We ran r²SCAN on KP$_3$ (I4/mcm, #140) (fixed RbP$_3$ cell) and found that its lowest optical-branch frequency at the BZ center (negative for an imaginary mode) is 35.02 1/cm, its ⟨ε$_∞$⟩ is 4.538 and its zero-frequency electronic refractive index (directional average) is 2.130.
When Pt$_2$TaSSe$_5$ (P3m1, #156) (pressurized to 1 GPa) is calculated with rVV10, the lowest optical-branch frequency at the BZ center (negative for an imaginary mode) is 24.43 1/cm.
When ZnPdZr$_4$ (P4/mmm, #123) is calculated with PET-OMat-S (machine-learned potential), the lowest optical-branch frequency at the BZ center (negative for an imaginary mode) is 76.47 1/cm.
When Al$_2$BAs$_3$ (I$\bar{4}$m2, #119) is calculated with PBEsol, the lowest optical-branch frequency at the BZ center (negative for an imaginary mode) is 80.23 1/cm, the average κ$_L$ at 300 K is 38.10 W m⁻¹ K⁻¹, the phonon thermal conductivity perpendicular to the c-axis at 300 K is 43.55 W m⁻¹ K⁻¹ and the directionally averaged lattice thermal conductivity at 300 K without isotope scattering is 38.47 W m⁻¹ K⁻¹.
When IrAgRb$_2$F$_6$ (Fm$\bar{3}$m, #225) is calculated with PBEsol, the lowest optical-branch frequency at the BZ center (negative for an imaginary mode) is -53.33 1/cm.
When GaScF$_6$ (R$\bar{3}$, #148) is calculated with PBEsol, the lowest optical-branch frequency at the BZ center (negative for an imaginary mode) is 65.23 1/cm, the ⟨ε$_∞$⟩ is 2.274, the zero-frequency electronic refractive index (directional average) is 1.508 and the optical anisotropy Δn (n$_e$ − n$_o$) is 0.005.
When Fe$_3$VZr$_2$ (R$\bar{3}$m, #166) (pressurized to 8 GPa) is calculated with PBEsol, the lowest optical-branch frequency at the BZ center (negative for an imaginary mode) is 150.4 1/cm.
When ordered YGa$_{0.5}$Al$_{0.5}$ (P4/mmm, #123) is calculated with PET-OMAD-S (machine-learned potential), the lowest optical-branch frequency at the BZ center (negative for an imaginary mode) is 112.5 1/cm.
When ordered Sn$_{0.1}$Ge$_{0.2}$Si$_{0.7}$ (R3m, #160) is calculated with PBEsol, the lowest optical-branch frequency at the BZ center (negative for an imaginary mode) is 50.25 1/cm, the average κ$_L$ at 300 K is 29.89 W m⁻¹ K⁻¹, the phonon thermal conductivity perpendicular to the c-axis at 300 K is 38.25 W m⁻¹ K⁻¹, the κ$_L$ along the c axis at 300 K is 13.19 W m⁻¹ K⁻¹ and the directionally averaged lattice thermal conductivity at 300 K without isotope scattering is 33.36 W m⁻¹ K⁻¹.
When Pb$_2$TlKBr$_6$ (R3, #146) is calculated with PBEsol, the lowest optical-branch frequency at the BZ center (negative for an imaginary mode) is 31.17 1/cm, the ⟨ε$_∞$⟩ is 4.617 and the zero-frequency electronic refractive index (directional average) is 2.149.
When In4Se5S (Cm) (-1.2% uniaxial strain along [010]) is calculated with PET-OMat-S+D3(BJ) (machine-learned potential), the lowest optical-branch frequency at the BZ center (negative for an imaginary mode) is 19.44 1/cm.
We ran HSE06 on AlGeTe$_2$ (R$\bar{3}$m, #166) (fixed InGeTe$_2$ cell) and found that its lowest optical-branch frequency at the BZ center (negative for an imaginary mode) is -72.39 1/cm.
We ran HSE06 on MgZn3O4 (P-43m) and found that its lowest optical-branch frequency at the BZ center (negative for an imaginary mode) is 142.5 1/cm.
When delafossite LaCuO2 (R-3m) (+1.2% biaxial strain in the (0001) plane) is calculated with r²SCAN, the lowest optical-branch frequency at the BZ center (negative for an imaginary mode) is 112.9 1/cm.
We ran SevenNet-0 (machine-learned potential) on NiCoYB$_2$ (I$\bar{4}$m2, #119) and found that its lowest optical-branch frequency at the BZ center (negative for an imaginary mode) is 138.9 1/cm.
When Al$_4$Sc$_3$Ge$_2$ (P$\bar{6}$2m, #189) is calculated with PBEsol, the lowest optical-branch frequency at the BZ center (negative for an imaginary mode) is 141.3 1/cm, the 300 K lattice-scattering resistivity in the basal plane is 76.39 μΩ·cm, the phonon resistivity ρ$_{ph}$ parallel to c at T = 300 K is 60.53 μΩ·cm, the λ$_e$-ph is 0.440 and the electron MFP at 300 K is 3.489 nm.
When scheelite-type W$_2$BiNaO$_8$ (I$\bar{4}$, #82) is calculated with r²SCAN, the lowest optical-branch frequency at the BZ center (negative for an imaginary mode) is 63.29 1/cm.
We ran MACE-MPA-0 (machine-learned potential) on RuW$_4$ (I4/mmm, #139) and found that its lowest optical-branch frequency at the BZ center (negative for an imaginary mode) is 82.48 1/cm.
When ordered Cd$_{0.25}$Zn$_{0.75}$Se$_{0.5}$Te$_{0.5}$ (R3m, #160) is calculated with Stillinger-Weber (force field), the lowest optical-branch frequency at the BZ center (negative for an imaginary mode) is 44.37 1/cm.
We ran PBEsol on YScGe2O7 (C2) (-2.4% biaxial strain in the (001) plane) and found that its lowest optical-branch frequency at the BZ center (negative for an imaginary mode) is 33.72 1/cm.
We ran PET-OMat-S (machine-learned potential) on ordered Ga$_{0.4}$Al$_{0.2}$In$_{0.4}$As (R3m, #160) and found that its lowest optical-branch frequency at the BZ center (negative for an imaginary mode) is 36.11 1/cm.
We ran r²SCAN on K$_2$RbH$_2$F (I4/mmm, #139) (-0.75% biaxial strain parallel to (001)) and found that its lowest optical-branch frequency at the BZ center (negative for an imaginary mode) is 58.97 1/cm, its ⟨ε$_∞$⟩ is 2.399, its zero-frequency electronic refractive index (directional average) is 1.549 and its optical anisotropy Δn (n$_e$ − n$_o$) is 0.004.
We ran r²SCAN on ordered Mg$_{0.4}$Zn$_{0.6}$S$_{0.4}$Te$_{0.6}$ (R3m, #160) and found that its lowest optical-branch frequency at the BZ center (negative for an imaginary mode) is 28.80 1/cm, its average κ$_L$ at 300 K is 5.023 W m⁻¹ K⁻¹, its phonon thermal conductivity perpendicular to the c-axis at 300 K is 5.729 W m⁻¹ K⁻¹ and its directionally averaged lattice thermal conductivity at 300 K without isotope scattering is 5.139 W m⁻¹ K⁻¹.
We ran GFN1-xTB (tight binding) on Bi$_2$SnSe$_2$Te$_2$ (R3m, #160) (-1.6% biaxial strain parallel to (0001)) and found that its lowest optical-branch frequency at the BZ center (negative for an imaginary mode) is 31.88 1/cm.